First-principles data

tetragonal MgPb [P4/mmm, No. 123], (001) plane strained biaxially by +2.4% by GGA-PBE (remark: doubtful) => strain energy per atom 3.030 meV/atom